Computed values

| compound | space group | method | remark | highest optical phonon frequency at Γ [1/cm] |
|---|---|---|---|---|
| LiTa(BO3)2 | R-3, No. 148 | HSE06 | without LO-TO splitting | 1253 |
| NaHgBS3 | P-6c2, No. 188 | r2SCAN+rVV10 | without LO-TO splitting | 846 |